Simulation summary

DFT-PBEsol run on ZnCd2Al3Bi3Te3 (Cm) finished: maximum phonon frequency at Γ (simulation cell) = 294.5 cm^-1, mixing enthalpy with respect to R3m CdAlBiTe and R3m ZnAlBiTe = -1.417 meV atom⁻¹
DFT-HSE06 run on InGa3PSb3 (Pmm2) finished: maximum phonon frequency at Γ (simulation cell) = 330.4 cm^-1
PET-OMAD-S (machine-learned potential) run on Pt1 Ta5 (Cmmm, orthorhombic) finished: maximum phonon frequency at Γ (simulation cell) = 182.1 cm^-1
DFT-HSE06 run on Ca1 Mg1 S1 Se1 (Amm2, orthorhombic) finished: maximum phonon frequency at Γ (simulation cell) = 354.4 cm^-1